- (100) surface of HfF4, reaction Hf(C2H5)2* + F* + C2H6(g) → Hf(C2H5)3* + HF(g) at a top Hf atom (originally bonded to 6 F), 1.52 nm² cell: HSE06-D3(BJ)//r2SCAN+rVV10 (remark: not checked against measurements) energy change on ligand uptake 2.95 eV
- GaF3(01-12) carrying one additional GaF3 formula unit, reaction Ga(CH3)2* + F* + CH4(g) → Ga(CH3)3* + HF(g) at the added Ga atom (originally bonded to 6 F), 2.01 nm² cell: ωB97M-V//r2SCAN+rVV10 (remark: not checked against measurements; a state may be metastable) energy change on ligand uptake 1.94 eV
- a-HfO2 with 6.7 F/nm², reaction Hf* + F* + SiI4(g) → HfI* + SiFI3(g) at a top Hf atom (originally bonded to 5 F and 1 O), 1.19 nm² cell: rev-vdW-DF2//r2SCAN+rVV10 (remark: not checked against measurements; one patch of a glass that a learned potential made; the surface is metastable, as it has a lower form) energy change on ligand uptake -0.17 eV
- fluorinated wurtzite ZnO (10-10) surface with an F coverage of 11.9 nm⁻², reaction Zn* + F* + HBr(g) → ZnBr* + HF(g) at a top Zn atom (originally bonded to 4 F and 1 O), 1.34 nm² cell: HSE06-D3(BJ)//r2SCAN+rVV10 (remark: not checked against measurements; the surface is metastable, as it has a lower form) energy change on ligand uptake -0.93 eV
- non-crystalline HfF4, reaction Hf(C2H5)* + F* + Zn(C2H5)2(g) → Hf(C2H5)2* + ZnF(C2H5)(g) at a top Hf atom (originally bonded to 6 F), 1.39 nm² cell: rev-vdW-DF2//r2SCAN+rVV10 (remark: not checked against measurements; one site of one small amorphous model) energy change on ligand uptake 1.09 eV
- (010) surface of YF3, reaction YH2* + F* + H2(g) → YH3* + HF(g) at a top Y atom (originally bonded to 8 F), 1.66 nm² cell: r2SCAN+rVV10 (remark: not checked against measurements) energy change on ligand uptake 2.46 eV
- (110) surface of ZnF2, reaction Zn* + F* + Zn(C2H5)2(g) → Zn(C2H5)* + ZnF(C2H5)(g) at a top Zn atom (originally bonded to 5 F), 1.65 nm² cell: ωB97M-V//r2SCAN+rVV10 (remark: not checked against measurements; a state may be metastable) energy change on ligand uptake 0.88 eV
- F-terminated bixbyite In2O3(111) (3.4 F nm⁻²), reaction InH* + F* + H2(g) → InH2* + HF(g) at a top In atom (originally bonded to 3 O and 3 F), 1.78 nm² cell: HSE06-D3(BJ)//r2SCAN+rVV10 (remark: not checked against measurements; a state may be metastable) energy change on ligand uptake 1.38 eV
- α-AlF3(01-12) at the pentacoordinated surface site, reaction Al(NMe2)* + F* + HNMe2(g) → Al(NMe2)2* + HF(g) at a top Al atom (originally bonded to 5 F), 1.92 nm² cell: r2SCAN+rVV10 (remark: not checked against measurements; a state may be metastable) energy change on ligand uptake 1.79 eV
- F-terminated α-Al2O3(0001) (15.3 F/nm²), reaction AlCl* + F* + HCl(g) → AlCl2* + HF(g) at a top Al atom (originally bonded to 3 O and 3 F), 1.37 nm² cell: RPBE//r2SCAN+rVV10 (remark: not checked against measurements; a state may be metastable) energy change on ligand uptake 1.49 eV
- five-coordinate site of ScF3(100), reaction Sc* + F* + C2H6(g) → Sc(C2H5)* + HF(g) at a top Sc atom (originally bonded to 5 F), 1.62 nm² cell: RPBE//r2SCAN+rVV10 (remark: not checked against measurements) energy change on ligand uptake 3.29 eV
- clean (-111)-oriented slab of monoclinic HfO2, reaction Hf(CH3COO)2* + CH3COOH(g) → Hf(CH3COO)3* + H* (on O) at a top Hf atom (originally bonded to 6 O), 1.31 nm² cell: r2SCAN+rVV10 (remark: not checked against measurements; a state may be metastable) energy change on ligand uptake -2.03 eV
- (100)-oriented β-ZrF4 surface, reaction Zr* + F* + CH3OH(g) → Zr(OCH3)* + HF(g) at a top Zr atom (originally bonded to 6 F), 1.54 nm² cell: HSE06-D3(BJ)//r2SCAN+rVV10 (remark: not checked against measurements) energy change on ligand uptake -0.10 eV
- SnF4(001), reaction SnCl3* + F* + HCl(g) → SnCl4* + HF(g) at a top Sn atom (originally bonded to 6 F), 1.65 nm² cell: rev-vdW-DF2//r2SCAN+rVV10 (remark: not checked against measurements; a state may be metastable) energy change on ligand uptake 0.16 eV
- non-crystalline AlOF, reaction Al(OCH3)2* + F* + CH3OH(g) → Al(OCH3)3* + HF(g) at a top Al atom (originally bonded to 4 F and 2 O), in a rebuilt form of the surface, 1.39 nm² cell: HSE06-D3(BJ)//r2SCAN+rVV10 (remark: not checked against measurements; one site of one small amorphous model) energy change on ligand uptake 0.28 eV
- GaN(0001), with three F for every four top Ga atoms, reaction Ga* + F* + SiCl4(g) → GaCl* + SiFCl3(g) at a top Ga atom (originally bonded to 3 N and 3 F), 1.40 nm² cell: rev-vdW-DF2//r2SCAN+rVV10 (remark: not checked against measurements; the polar slab has an unscreened field) energy change on ligand uptake -0.95 eV
- bare NiO(100), reaction Ni(HCOO)* + HCOOH(g) → Ni(HCOO)2* + H* (on O) at a top Ni atom (originally bonded to 5 O), 1.38 nm² cell: ωB97M-V//r2SCAN+rVV10 (remark: not checked against measurements) energy change on ligand uptake -0.66 eV
- bare β-Ga2O3(010), reaction Ga(OCH3)* + CH3OH(g) → Ga(OCH3)2* + H* (on O) at a top Ga atom (originally bonded to 3 O), 1.37 nm² cell: RPBE//r2SCAN+rVV10 (remark: not checked against measurements; the surface is metastable, as it has a lower form) energy change on ligand uptake -1.57 eV
- fluorinated (110) surface of rutile SnO2 bearing 9.3 F atoms per nm², reaction Sn(acac)3* + F* + Sn(acac)2(g) → Sn(acac)4* + SnF(acac)(g) at a top Sn atom (originally bonded to 5 O and 1 F), 1.29 nm² cell: r2SCAN+rVV10 (remark: not checked against measurements; a state may be metastable; crowded by its periodic images; sensitive to the slab's thickness) energy change on ligand uptake 1.16 eV
- (0001) surface of LaF3, reaction La(NH3)* + NH3(g) → La(NH3)2* at a top La atom (originally bonded to 9 F), 1.33 nm² cell: ωB97M-V//r2SCAN+rVV10 (remark: not checked against measurements; a state may be metastable) energy change on ligand uptake -0.16 eV
- (10-14) surface of CoCl2, reaction Co* + NH3(g) → Co(NH3)* at a top Co atom (originally bonded to 5 Cl), 1.49 nm² cell: RPBE//r2SCAN+rVV10 (remark: not checked against measurements) energy change on ligand uptake -0.61 eV